Ga2CS [R3m, No. 160] by LDA => hole mass (harmonic mean over directions) 0.299 m_e
Fe2CoNi2 [R-3m, No. 166] by EAM (force field) => volume 11.2 Å³ per atom
Bi7AsSe4 [P3m1, No. 156] by GFN1-xTB (tight binding) => elastic constant C11 41.60 GPa, elastic constant C12 122.5 GPa, elastic constant C13 77.29 GPa, elastic constant C33 102.9 GPa, elastic constant C44 -190.8 GPa
In4PAs2Sb [Cm, No. 8], under biaxial strain of -2.25% in the (001) plane by LAK => computed band gap 0.29 eV